Within AM05, Nb3SnS6 (space group P6322) is found to have a density of states within about 0.4 eV of the Fermi level of 0.340 states/eV per atom. TiCoSi (space group P21/m, #11) was studied in hybrid DFT (HSE06), where its density of states within about 0.4 eV of the Fermi level equals 0.477 states/eV per atom. A hafnium substitutional on tantalum (next to 4 Ir and 4 Mo) in Ta4Mo3Ir (space group Pmmm, #47) (dopant: Hf, 6.25%) was studied in hybrid DFT (HSE06), where its density of states within about 0.4 eV of the Fermi level equals 0.423 states/eV per atom. Within DFT (PBEsol), the neutral bismuth vacancy (8-fold site) in Ba2Ca4Bi3F2 (space group I4/mmm, #139) (simulation box of 33 atoms) is found to have a density of states within about 0.4 eV of the Fermi level of 0.626 states/eV per atom. Within DFT (r2SCAN), a copper substitutional on rhodium in BaRhB (space group P4/nmm, #129) (on 1 of 8 sublattice sites) is found to have a density of states within about 0.4 eV of the Fermi level of 0.621 states/eV per atom. TaNbCu2Al2 (space group Amm2) was studied in vdW-DF3-opt1 (remark: doubtful: the average over energy may be far from the value at the Fermi level itself, and can even change the other way), where its density of states within about 0.4 eV of the Fermi level equals 0.729 states/eV per atom. Within DFT (r2SCAN), a neutral nitrogen-on-tin antisite in Fe2CoSnN (space group P4/mmm, #123) (simulation box of 30 atoms) is found to have a density of states within about 0.4 eV of the Fermi level of 0.629 states/eV per atom, a spin polarisation near the Fermi level of -28.66 %, a net spin moment of the cell of 33.66 μB and a largest spin moment on one atom of 2.900 μB. Mg3TaIr4 (space group P4/mmm) was studied in DFT (LDA), where its density of states within about 0.4 eV of the Fermi level equals 0.257 states/eV per atom. LaTi2AlO6 (space group Pmc21, #26) was studied in DFT (r2SCAN), where its density of states within about 0.4 eV of the Fermi level equals 0.453 states/eV per atom. Within WC, a tantalum substitutional on scandium in Sc2TiNbGe2 (space group P-4m2, #115) (on 1 of 8 sublattice sites) is found to have a density of states within about 0.4 eV of the Fermi level of 0.747 states/eV per atom. A neutral Se vacancy (next to 2 Cr, 1 Cu and 1 Sb) in Cu2Cr3SbSe8 (space group R-3m) (28-atom cell) was studied in DFT (r2SCAN), where its density of states within about 0.4 eV of the Fermi level equals 0.263 states/eV per atom, its spin polarisation near the Fermi level equals 30.06 %, its net spin moment of the cell equals 17.08 μB and its largest spin moment on one atom equals 3.112 μB. Within DFT (r2SCAN), a gold substitutional on nickel in Co2Pt3Ni (space group P4/mmm, #123) (dopant: Au, 25%) is found to have a density of states within about 0.4 eV of the Fermi level of 0.876 states/eV per atom, a spin polarisation near the Fermi level of -59.55 %, a net spin moment of the cell of 23 μB and a largest spin moment on one atom of 2.149 μB. Within vdW-DF3-opt1, a strontium substitutional on barium in BaRh3Ge2 (space group P6/mmm, #191) (on 1 of 6 sublattice sites) is found to have a density of states within about 0.4 eV of the Fermi level of 0.366 states/eV per atom. The neutral tin vacancy in In5Sn2 (space group C2/m, #12) (simulation box of 28 atoms) was studied in r²SCAN+SOC, where its density of states within about 0.4 eV of the Fermi level equals 0.452 states/eV per atom. Sr substituting for Ca (3-fold site) in Ca5Au2 (space group P-1) (1 in 20) was studied in r²SCAN+SOC, where its density of states within about 0.4 eV of the Fermi level equals 0.764 states/eV per atom. A rhodium substitutional on nickel in MoNiAl10 (space group R-3, #148) (on 1 of 4 sublattice sites) was studied in DFT (r2SCAN), where its density of states within about 0.4 eV of the Fermi level equals 0.460 states/eV per atom. Within r²SCAN+D3(BJ)-ATM, P substituting for Te (site 4 of 5) in Pt5S2Se3Te5 (space group P3m1) (1 in 15) is found to have a density of states within about 0.4 eV of the Fermi level of 0.275 states/eV per atom. Hf6VSb2 (space group P31m, #157) was studied in vdW-DF2, where its density of states within about 0.4 eV of the Fermi level equals 0.796 states/eV per atom. Within DFT (PBEsol), NiAuAgIn2 (space group P3m1, #156) is found to have a density of states within about 0.4 eV of the Fermi level of 0.476 states/eV per atom. CaPtAuAl2 (space group Fmm2) was studied in DFT (PBEsol), where its density of states within about 0.4 eV of the Fermi level equals 0.476 states/eV per atom, its shear modulus (Hill average) equals 26.09 GPa, its Young's modulus (Hill average) equals 71.84 GPa, its Poisson's ratio (Hill average) equals 0.377, its longitudinal speed of sound in a polycrystal equals 3.966 km/s and its transverse speed of sound in a polycrystal equals 1.764 km/s. A neutral Ta-on-V antisite in Ta2V3Mo (space group R-3m) (24-atom cell) was studied in DFT (r2SCAN), where its density of states within about 0.4 eV of the Fermi level equals 0.641 states/eV per atom. The neutral selenium vacancy (site 4 of 8) in HfTaTi2Se8 (space group Cm, #8) (simulation box of 36 atoms) was studied in HSE06+D3(BJ), where its density of states within about 0.4 eV of the Fermi level equals 0.257 states/eV per atom. Within DFT (r2SCAN), an antimony substitutional on selenium in Ba2Ag2NiO2Se2 (space group I4/mmm, #139) (on 1 of 8 sublattice sites) (remark: doubtful) is found to have a density of states within about 0.4 eV of the Fermi level of 0.254 states/eV per atom and a spin polarisation near the Fermi level of -33.42 %. Within r²SCAN+SOC, Pd substituting for Pt (next to 2 Ga, 8 Pt and 2 Y) in YPt6Ga (space group P4/mmm) (1 in 24) is found to have a density of states within about 0.4 eV of the Fermi level of 0.590 states/eV per atom. The neutral indium vacancy in MgInAl (space group P4/nmm, #129) (simulation box of 54 atoms) was studied in DFT (r2SCAN) (remark: doubtful), where its density of states within about 0.4 eV of the Fermi level equals 0.441 states/eV per atom. A neutral iridium-on-palladium antisite (next to 12 Pd) in IrPd7 (space group Fm-3m, #225) (simulation box of 32 atoms) was studied in hybrid DFT (HSE06), where its density of states within about 0.4 eV of the Fermi level equals 1.039 states/eV per atom. MnPdNi4 (space group P-1) was studied in HSEsol, where its density of states within about 0.4 eV of the Fermi level equals 0.318 states/eV per atom, its spin polarisation near the Fermi level equals -35.59 % and its largest spin moment on one atom equals 3.972 μB. hexagonal Laves phase GdOs2 was studied in DFT (PBEsol), where its density of states within about 0.4 eV of the Fermi level equals 0.962 states/eV per atom, its spin polarisation near the Fermi level equals 0.91 % and its largest spin moment on one atom equals 7.005 μB. A palladium substitutional on silver in AgAl4 (space group I4/mmm, #139) (on 1 of 5 sublattice sites) was studied in WC (remark: doubtful), where its density of states within about 0.4 eV of the Fermi level equals 0.325 states/eV per atom. The neutral selenium vacancy (site 3 of 4) in Ta3ReSe8 (space group Imm2, #44) (simulation box of 24 atoms) was studied in optPBE-vdW (remark: doubtful: the average over energy may be far from the value at the Fermi level itself, and can even change the other way), where its density of states within about 0.4 eV of the Fermi level equals 0.241 states/eV per atom. Within DFT (PBEsol), a tin substitutional on phosphorus in BaAuP (space group P63/mmc, #194) (dopant: Sn, 5.56%) is found to have a density of states within about 0.4 eV of the Fermi level of 0.215 states/eV per atom. A neutral nickel-on-rhodium antisite (site 1 of 3) in Nb2Rh3Ni3 (space group Pmmm, #47) (simulation box of 32 atoms) was studied in DFT (PBEsol), where its density of states within about 0.4 eV of the Fermi level equals 0.562 states/eV per atom.